r2SCAN meta-GGA gives BaVAs2O8 in C2/m, monoclinic (pressurized to 15 GPa) a magnetization M of 0.1 μ_B/atom.